Simulation summary

With DFT-r2SCAN, we obtain for a neutral Ga antisite on the P site (Ga_P) (site 3 of 3) in Ga2Al2NP3 in #1 (32-atom cell) a mean radial shift ⟨Δr⟩ of the defect's first neighbours (negative if inward) of 0.065 Å and a maximum atomic displacement in the host lattice of 0.225 Å.

Calculations on a neutral Se antisite on the S site (Se_S) (site 1 of 6) in Cd4Hg3S6Se in #160 (42-atom cell) with DFT-r2SCAN yield a mean radial shift ⟨Δr⟩ of the defect's first neighbours (negative if inward) of 0.085 Å and a maximum atomic displacement in the host lattice of 0.095 Å.